SnGeSi2O8 (C2, No. 5), neutral oxygen monovacancy (site 3 of 4), 24-atom supercell, referenced to the pure elements by r²SCAN+D3(BJ) (remark: doubtful: it includes the strain energy of another functional's geometry) → formation energy 4.2 eV
hcp Re(11-20) surface (P63/mmc, No. 194), d_slab = 6.9 Å by r²SCAN+SOC → electronic density of states near the Fermi level (within about 0.2 eV) 0.919 states/eV per atom